Simulation summary

Compound & Space group & Case & Theory & Remark & Ionization energy [eV] \\
\hline
O2 Zr1(010) & C2/m, no. 12 & film 11.8 angstroms in thickness & r²SCAN+D3(BJ)-ATM & - & 6.71 \\
michenerite (PdBiTe) & - & (001) facet, film 6.6 angstroms in thickness & optB88-vdW & - & 4.71 \\
Ge1 Sc2 Te1(11-20) & P63/mmc, no. 194 & film 4.0 angstroms in thickness & MS-PBEl & - & 4.82 \\
C1 Cl1 O2 Pb1(110) & C2/m, no. 12 & film 16.6 angstroms in thickness & BLYP & - & 6.37 \\
Cl2 Li1 O4 Sb3(110) & Amm2, no. 38 & film 5.6 angstroms in thickness & PBEsol+D3 & doubtful: the cell's symmetry or starting geometry may have kept it from a lower structure & 5.08 \\
CaZrO3 & - & (010) film, about 10 Å thick (on the ordered crystal's own axes), with Zn for the outermost Ca & PBEsol & - & 6.13 \\
P1 S4 Sc1 & - & Pb atom occupying a Sc lattice site in a sheet, 1 out of 6 & HSE06 & - & 6.86 \\
In1 Te1 & R-3m, no. 166 & sheet, 2L & LDA & - & 5.01 \\
Cd3 Hg1 Se1 Te3(010) & Cm, no. 8 & film 6.8 angstroms in thickness & HISS & - & 5.99 \\
KLi2Sb & - & (010) film, about 14 Å thick (on the ordered crystal's own axes) & TM & - & 3.05 \\
K1 Rb1 S1(100) & Pnma, no. 62 & film 12.2 angstroms in thickness & PBEsol & - & 2.59 \\
N2 Te3 Y4(010) & C2/m, no. 12 & film 8.1 angstroms in thickness & HSEsol & - & 4.69 \\